Simulation summary

## the reaction Ti(CH3C(CH2)CH3)I3* → TiI3* + CH3C(CH2)CH3* on Al-terminated Al3Ti(110)
harmonic transition-state theory on optB88-vdW//rev-vdW-DF2 results
remark: the same calculation in rev-vdW-DF2 missed its lab check on barriers; the saddle has no imaginary mode on a rigid slab
log10 of the forward rate constant in s⁻¹ at 200 °C: 10.8
log10 of the forward rate constant in s⁻¹ at 300 °C: 11.2
log10 of the forward rate constant in s⁻¹ at 400 °C: 11.5
log10 of the reverse rate constant in s⁻¹ at 300 °C, per site at unit coverages: 7.6

## a-SiO2 with 4.1 surface OH sites per nm², band of the scissor of CH2 bonded to C and N (mixed with the antisymmetric deformation of CH3 bonded to C; 2 modes per cell) at the reacting site after the step O-H* + O-Hf(NEtMe)3* → (O)2Hf(NEtMe)2* + HNEtMe (earlier: Hf(NEtMe)4 binds at O-H and loses NEtMe as HNEtMe), cell area 1.5 nm²
r2SCAN+rVV10 results
remark: such values missed their lab check in r2SCAN+rVV10; one small patch, and a learned potential made the glass; the product may have lower forms
harmonic wavenumber of the lowest mode in the band: 1468 cm^-1
max. harmonic freq. in the band: 1473 cm^-1